We ran PBEsol ΔSCF on r²SCAN+rVV10 geometries on a surface In atom (bonded to 4 O, and to Cl of the adsorbate; 1.3 Å below the adsorbate-free surface's top heavy atom) beside reacted HCl (split into Cl (on In) and H (on O)) on a-InGaZnO$_{4}$ (6.9 OH/nm²) (surface coverage 0.86 nm⁻²) (remark: its lab check passed, but had no case like this; one small patch, and a learned potential made the glass; the surface is metastable, as it has a lower form; its calibration, in a metal, may not carry over; other products may be lower) and found that its In 3d5/2 BE (vs. E$_{vac}$ of the adsorbate-free surface, one-point calibration to experiment) is 449.49 eV.